First-principles data

When ZrTiO$_4$ (100) [Pmma] (7.8-Å-thick slab) is calculated with r²SCAN, the valence band maximum below the vacuum level is 6.95 eV.